{"compound": "Rb₂Mg₂H₄ClF", "space_group": "I4/mmm", "method": "PET-MAD-S 1.6 (machine-learned potential)", "remark": "doubtful: the cell and its end members may not have kept one structure", "ΔE_mix vs. P4/mmm RbMgH₂F and P4/mmm RbMgH₂Cl [meV per atom]": 23.09}